Computed values

GFN1-xTB (tight binding) predicts that trigonal NbMo$_3$Se$_7$Te in P3m1, No. 156 (+2% biaxial strain parallel to (0001)) has a strain energy per atom of 6.362 meV per atom and a ⟨σ$_∥$⟩ (tension positive) of 2.550 GPa.